Simulation summary

PBE run on Ge1 Li4 O1 S3 in Cmc2₁, orthorhombic finished: mean interatomic distance between sulfur and its 5 nearest neighbouring atoms = 2.431 Å
PBE run on Ge1 Li4 O2 S2 in Cmcm, orthorhombic finished: mean interatomic distance between sulfur and its 5 nearest neighbouring atoms = 2.386 Å